DFT results

According to PET-OMAD-S (machine-learned potential), Au5Al [P4/mmm] has a ΔEf of -0.16 eV atom⁻¹.